Computed values

compound	system	method	remark	electron affinity χ [eV]
MoWO6	free-standing 2D crystal	LDA	doubtful	8.15
WSe2	sheet	HSE06@PBE	-	3.05
WSeTe	free-standing 2D crystal, -2% equibiaxial in-plane strain	PBEsol	doubtful	3.90
NiO2	free-standing 2D crystal	SCAN	-	7.03